GeH2O4Sr (space group No. 122) by derived from a search for surface states (r2SCAN) -> surface-to-bulk band gap ratio (semilocal DFT) 86 %
In2SiTe6 (space group No. 15) by derived from a search for surface states (r2SCAN+rVV10) (remark: may differ on a face or cut of like energy) -> surface-to-bulk band gap ratio (semilocal DFT) 100 %
AlGeO3 (space group No. 162) by derived from a search for surface states (r2SCAN+rVV10) -> surface-to-bulk band gap ratio (semilocal DFT) 0.00 %
MgO2Zn (space group No. 156) by derived from a search for surface states (r2SCAN) (remark: may differ on a face or cut of like energy) -> surface-to-bulk band gap ratio (semilocal DFT) 89 %
silver(I) nitrate (space group No. 167) by derived from a search for surface states (r2SCAN) (remark: may differ on a face or cut of like energy) -> surface-to-bulk band gap ratio (semilocal DFT) 97 %
rock-salt calcium telluride by derived from a search for surface states (r2SCAN+rVV10) -> surface-to-bulk band gap ratio (semilocal DFT) 100 %
AcGaO3 (space group No. 221) by derived from a search for surface states (r2SCAN) (remark: may differ on a face or cut of like energy) -> surface-to-bulk band gap ratio (semilocal DFT) 72 %
Pb2TeS (space group R-3m) by derived from a search for surface states (r2SCAN+rVV10) -> surface-to-bulk band gap ratio (semilocal DFT) 100 %
Ga2SeSi (space group No. 122) by derived from a search for surface states (r2SCAN) -> surface-to-bulk band gap ratio (semilocal DFT) 81 %
Ca2PI (space group R-3m) by derived from a search for surface states (r2SCAN) -> surface-to-bulk band gap ratio (semilocal DFT) 99 %
lanthanum copper oxytelluride (space group No. 129) by derived from a search for surface states (r2SCAN+rVV10) -> surface-to-bulk band gap ratio (semilocal DFT) 77 %
SbSiTe3 (space group R-3) by derived from a search for surface states (r2SCAN+rVV10) -> surface-to-bulk band gap ratio (semilocal DFT) 100 %
Ga2SSi (space group No. 122) by derived from a search for surface states (r2SCAN+rVV10) (remark: may differ on a face or cut of like energy) -> surface-to-bulk band gap ratio (semilocal DFT) 71 %
CdMg2O3 (space group No. 164) by derived from a search for surface states (r2SCAN) -> surface-to-bulk band gap ratio (semilocal DFT) 93 %
zinc-blende GeSi (space group No. 216) by derived from a search for surface states (r2SCAN) (remark: may differ on a face or cut of like energy) -> surface-to-bulk band gap ratio (semilocal DFT) 18 %
Ag2BaTe2 (space group No. 62) by derived from a search for surface states (r2SCAN+rVV10) (remark: may differ on a face or cut of like energy) -> surface-to-bulk band gap ratio (semilocal DFT) 100 %
As2BaO8Sn (space group No. 12) by derived from a search for surface states (r2SCAN) (remark: may differ on a face or cut of like energy) -> surface-to-bulk band gap ratio (semilocal DFT) 84 %
HgSe4SnTl2 (space group No. 121) by derived from a search for surface states (r2SCAN+rVV10) (remark: may differ on a face or cut of like energy; a narrow gap among heavy atoms, without spin-orbit coupling) -> surface-to-bulk band gap ratio (semilocal DFT) 100 %
β-CdP2 (space group P43212) by derived from a search for surface states (r2SCAN) -> surface-to-bulk band gap ratio (semilocal DFT) 100 %
ilmenite-type magnesium metastannate (space group No. 148) by derived from a search for surface states (r2SCAN) -> surface-to-bulk band gap ratio (semilocal DFT) 100 %
chalcopyrite copper aluminium diselenide by derived from a search for surface states (r2SCAN) (remark: may differ on a face or cut of like energy) -> surface-to-bulk band gap ratio (semilocal DFT) 100 %
strontium orthostannate (space group No. 138) by derived from a search for surface states (r2SCAN) -> surface-to-bulk band gap ratio (semilocal DFT) 92 %
AgInTe4Zn2 (space group No. 82) by derived from a search for surface states (r2SCAN+rVV10) -> surface-to-bulk band gap ratio (semilocal DFT) 100 %
BaBi2OSr3 (space group No. 107) by derived from a search for surface states (r2SCAN) (remark: a learned potential puts a cut that couldn't be used 0.17 J/m² lower) -> surface-to-bulk band gap ratio (semilocal DFT) 96 %
As3Mg2PSn2 (space group No. 5) by derived from a search for surface states (r2SCAN+rVV10) (remark: may differ on a face or cut of like energy) -> surface-to-bulk band gap ratio (semilocal DFT) 85 %
corundum-type Mg4O9Ta2 (space group No. 165) by derived from a search for surface states (r2SCAN) (remark: may differ on a face or cut of like energy) -> surface-to-bulk band gap ratio (semilocal DFT) 99 %
CdGaPS (space group No. 160) by derived from a search for surface states (r2SCAN) -> surface-to-bulk band gap ratio (semilocal DFT) 100 %
Ga2O7Si2 (space group No. 15) by derived from a search for surface states (r2SCAN) (remark: may differ on a face or cut of like energy) -> surface-to-bulk band gap ratio (semilocal DFT) 87 %
GaIn3O6 (space group No. 148) by derived from a search for surface states (r2SCAN) (remark: may differ on a face or cut of like energy) -> surface-to-bulk band gap ratio (semilocal DFT) 49 %
HfO4Sn (space group No. 65) by derived from a search for surface states (r2SCAN) -> surface-to-bulk band gap ratio (semilocal DFT) 65 %
Cd3Mg2Se5 (space group No. 119) by derived from a search for surface states (r2SCAN+rVV10) (remark: may differ on a face or cut of like energy) -> surface-to-bulk band gap ratio (semilocal DFT) 95 %
BiGaO3 (space group No. 54) by derived from a search for surface states (r2SCAN) -> surface-to-bulk band gap ratio (semilocal DFT) 100 %